DFT results

PBEsol on HSE06 geometries predicts that Ru$_{\mathrm{Ti}}$ in tetragonal strontium titanium oxide (#140) (charge 0, spin 1, about C1 symmetry, nucleus: Sr with 12 O at 2.65 to 2.87 Å, 3.39 Å from the atom with the most spin) (remark: some of the distortion may be the host's own; the sign means little, as η is near 1) has a quadrupole coupling eQVzz/h of ⁸⁷Sr of 2.43 MHz.
r²SCAN on r²SCAN+rVV10 geometries predicts that a Br atom (bonded to 2 Ga of the surface) of reacted HBr (split into Br (on Ga) and H (on O)) on bare β-Ga$_2$O$_3$ (010) surface (adsorption density 0.73 nm⁻²) (remark: the surface is metastable, as it has a lower form; other products may be lower) has a Bader charge of Br (ground state) of -0.46 e, a Bader charge of Br (with the core hole, counting its charge) of 0.16 e and an adsorbate's gain of Bader electrons with the core hole (which overstates the charge transfer) of 0.38.